{"compound": "aqueous cleavage of the B-O bond of B(OH)2-OSi(OH)3 (a cluster model of borosilicate glass) by F⁻ with NH4⁺", "system": "3 additional explicit water molecules, 1 M preassociated etchant, associative pathway", "method": "B3LYP-D4/C-PCM", "remark": "this method missed its lab check", "Gibbs free energy increase at 25 °C between the two points that define the ωB97M-V barrier [kJ mol⁻¹]": 53.5}
{"compound": "aqueous hydrolysis of the silicon model compound Si(SiH3)2(OH)-SiH3 at the Si-Si bond", "system": "no further explicit waters, etchant at 1 mol/L, direct path with no adduct", "method": "B3LYP-D4/C-PCM", "remark": "this method missed its lab check", "Gibbs free energy increase at 25 °C between the two points that define the ωB97M-V barrier [kJ mol⁻¹]": 162.6}
{"compound": "reaction GeH(GeH3)2-GeH3 + H2O (Ge-Ge cleavage, aqueous, Ge cluster model)", "system": "+3 explicit H2O, pure H2O, direct, no adduct", "method": "B3LYP-D4/C-PCM", "remark": "this method missed its lab check; rough, as its top isn't a saddle; ωB97M-V's barriers for Ge and SiGe are far above those from measured etch rates", "Gibbs free energy increase at 25 °C between the two points that define the ωB97M-V barrier [kJ mol⁻¹]": 184.0}
{"compound": "Si(OH)3-N(SiH3)2 + HF reaction in water (Si–N bond breaking, silicon nitride cluster model)", "system": "3 additional explicit water molecules, 1 M etchant, associative mechanism", "method": "B3LYP-D4/C-PCM", "remark": "this method missed its lab check; ωB97M-V's Si-N barriers are far below those from measured etch rates", "Gibbs free energy increase at 25 °C between the two points that define the ωB97M-V barrier [kJ mol⁻¹]": 71.3}
{"compound": "acid-promoted hydrolysis of the Si–C linkage in Si(OH)2F–CH2SiH3 (model compound for SiC or SiCO) with aqueous H3O⁺", "system": "microsolvated by 3 additional H2O, c(etchant) = 1 mol/L, direct path without an adduct", "method": "B3LYP-D4/C-PCM", "remark": "this method missed its lab check; probably too high, as the hydronium must stay beside the bond", "Gibbs free energy increase at 25 °C between the two points that define the ωB97M-V barrier [kJ mol⁻¹]": 169.4}
{"compound": "the aqueous cleavage of the B-O bond of B(OH)F-OSi(OH)3 (a cluster model of borosilicate glass) by OH⁻", "system": "3 further explicit waters, etchant at 1 mol/L, associative path", "method": "B3LYP-D4/C-PCM", "remark": "this method missed its lab check", "Gibbs free energy increase at 25 °C between the two points that define the ωB97M-V barrier [kJ mol⁻¹]": 63.5}
{"compound": "the aqueous cleavage of the Si-H bond of Si(OSiH3)3-H (a cluster model of silicon's native oxide) by NH3", "system": "3 further explicit waters, etchant at 1 mol/L, associative path", "method": "B3LYP-D4/C-PCM", "remark": "this method missed its lab check", "Gibbs free energy increase at 25 °C between the two points that define the ωB97M-V barrier [kJ mol⁻¹]": 152.5}
{"compound": "aqueous cleavage of the Si-Si bond of SiH2(OH)-SiH2BH3⁻ (a cluster model of boron-doped silicon) by water", "system": "+3 explicit H2O, pure H2O, direct, no adduct", "method": "B3LYP-D4/C-PCM", "remark": "this method missed its lab check", "Gibbs free energy increase at 25 °C between the two points that define the ωB97M-V barrier [kJ mol⁻¹]": 187.6}